At the PET-OMat-S+D3(BJ) (machine-learned potential) level, As2S3 (Pnma) shows a lowest optical phonon at the zone centre (negative if imaginary) of 16.09 cm⁻¹.
At the DFT (PBEsol) level, PdNi2InSb (P3m1) (at 10 GPa) shows a lowest optical phonon at the zone centre (negative if imaginary) of 97.50 cm⁻¹.
According to Stillinger-Weber (force field), ordered Cd0.2Hg0.4Zn0.4Te (R3m) has a lowest optical phonon at the zone centre (negative if imaginary) of 25.02 cm⁻¹.
According to HISS, Zn2Si (Fm-3m) has a lowest optical phonon at the zone centre (negative if imaginary) of 141.2 cm⁻¹.